When a surface N atom (bonded to 2 H and N; 0.6 Å below the adsorbate-free surface's top heavy atom) beside reacted XeF2 (split into Xe (with no bond to the surface), F (with no bond to the surface) and F (on Si)) on β-Si3N4(0001) surface with 6.0 NH2 and 6.0 NH groups per nm² (coverage 0.67 per nm²) is calculated with r2SCAN on r2SCAN+rVV10 geometries (remark: other products may be lower), the Bader charge of N (ground state) is -0.86 e and the Bader charge of N (with the core hole, counting its charge) is -0.99 e.